DFT results

Q: What does DD-RSH-CAM give for the nitrogen interstitial (Nᵢ) in rhombohedral YOF (space group R3̄m) (remark: a lower state may be missing; the guest may have taken a host atom's site; the host's gap may be too wide; this method missed its lab check)?
A: The transition level above valence band (-1/-3) is 5.35 eV and the transition level below conduction band (-1/-3) is 3.17 eV.

Q: What does DD-RSH-CAM give for a substitutional nitrogen impurity at the oxygen site (N_O) in ceria (CeO₂) (remark: r2SCAN misplaces the host's 4f levels; a charge may not be stable; this method missed its lab check)?
A: The transition level above valence band (+4/+3) is 2.07 eV, the transition level below conduction band (+4/+3) is 3.07 eV, the transition level above valence band (+3/+2) is 2.10 eV and the transition level below conduction band (+3/+2) is 3.03 eV.

Q: What does HSE06 give for Sn on Ti's site in anatase TiO2 (space group I41/amd) (remark: the carriers may be the host's own; a charge may not be stable; the host's gap is unsure)?
A: The transition level above valence band (+2/0) is 0.75 eV and the transition level below conduction band (+2/0) is 2.93 eV.

Q: What does G0W0 from r2SCAN + r2SCAN relaxation energies give for the gold interstitial (Auᵢ) in 4H-SiC (remark: a lower state may be missing; spin-orbit coupling matters here, and is left out; less sure for a partly filled d or f shell; a charge may not be stable; the host's gap may be too narrow; not converged with the cell's size; not checked against measurements)?
A: The transition level above valence band (0/-1) is 2.36 eV.

Task: estimate the r2SCAN result for Mn on Mg's site in MgO (space group Fm-3m) (in its lowest form at each charge) (remark: not checked against measurements).
Answer: transition level above valence band (+2/+1) 1.42 eV, pressure coefficient of the transition level's height above the valence band (+2/+1) 1 meV/GPa and pressure coefficient of the transition level's depth below the conduction band (+2/+1) 60 meV/GPa

Task: estimate the rev-vdW-DF2 result for free-standing hexagonal BN monolayer with one B atom replaced by Sb (remark: such values missed their lab check).
Answer: transition level above valence band (0/-1) 4.60 eV and transition level relative to the vacuum level (0/-1) -1.37 eV

Task: estimate the HSE06 result for Mo_Hf in free-standing monolayer 1T-HfS₂ (remark: the defect holds the carrier little better than the perfect sheet does; such values missed their lab check).
Answer: transition level above valence band (+2/+1) -0.16 eV, transition level below conduction band (+2/+1) 2.34 eV and transition level relative to the vacuum level (+2/+1) -7.22 eV

Q: What does r2SCAN+rVV10 + SOC give for H adatom on freestanding monolayer 1T-ZrS₂ (remark: depends on the cell's size; the same atoms are lower as another defect; such values missed their lab check)?
A: The transition level above valence band (0/-1) is 1.91 eV, the transition level below conduction band (0/-1) is -0.41 eV and the transition level relative to the vacuum level (0/-1) is -4.85 eV.

Task: estimate the r2SCAN result for an interstitial Ca atom in organosilicate glass (SiCOH) with CH3:Si = 1:1 (mean over cells' lowest sites) (remark: not checked against measurements; the glass is a bond-switching model).
Answer: transition level above valence band (+2/0) 3.38 eV

Q: What does HSE06 give for a substitutional bromine impurity at the oxygen site (Br_O) in alpha-Al₂O₃ (space group R3̄c) (net spin 1 μB at charge +2 and 0 μB at charge +1, in a metastable form at charge +2) (remark: one charge is never the lowest (negative U))?
A: The transition level above valence band (+2/+1) is 0.25 eV and the transition level below conduction band (+2/+1) is 7.86 eV.

Task: estimate the DD-r2SCAN result for the hydrogen interstitial (Hᵢ) in Ge (net spin 1 μB at charge 0 and 0 μB at charge -1, in a metastable form at charge 0) (remark: one charge is never the lowest (negative U)).
Answer: transition level above valence band (0/-1) 0.07 eV and transition level below conduction band (0/-1) 0.64 eV

Q: What does HSE06 give for Pd_Pt in free-standing monolayer 1T-PtS₂ (remark: such values missed their lab check)?
A: The transition level above valence band (0/-1) is 2.43 eV, the transition level below conduction band (0/-1) is 0.26 eV and the transition level relative to the vacuum level (0/-1) is -4.59 eV.

Task: estimate the r2SCAN result for a missing nitrogen atom (v_N) in GaN (in its lowest form at each charge) (remark: one charge would lose its carrier to a band; not checked against measurements).
Answer: transition level above valence band (+3/+1) -0.20 eV, pressure coefficient of the transition level's height above the valence band (+3/+1) -42 meV/GPa and pressure coefficient of the transition level's depth below the conduction band (+3/+1) 77 meV/GPa

Q: What does G0W0 from r2SCAN + r2SCAN relaxation energies give for a substitutional molybdenum impurity at the silicon site (Mo_Si) in zircon-type HfSiO₄ (remark: less sure for a partly filled d or f shell; the host's gap may be too narrow; not converged with the cell's size; not checked against measurements)?
A: The transition level above valence band (+2/+1) is 3.19 eV.

Task: estimate the r2SCAN+rVV10 + SOC result for rhenium occupying one molybdenum site in a single layer of 2H-MoS₂ in vacuum with both in-plane lattice constants expanded by 2% (remark: depends on the cell's size; such values missed their lab check).
Answer: transition level above valence band (+1/0) 0.79 eV, transition level below conduction band (+1/0) 0.50 eV and transition level relative to the vacuum level (+1/0) -5.22 eV

Task: estimate the rev-vdW-DF2 result for Zr on Mo's site beside a vacancy of Te in free-standing monolayer 2H-MoTe2 (remark: such values missed their lab check).
Answer: transition level above valence band (+1/0) -0.11 eV, transition level below conduction band (+1/0) 1.22 eV, transition level relative to the vacuum level (+1/0) -5.19 eV, transition level above valence band (0/-1) 0.36 eV, transition level below conduction band (0/-1) 0.75 eV and transition level relative to the vacuum level (0/-1) -4.72 eV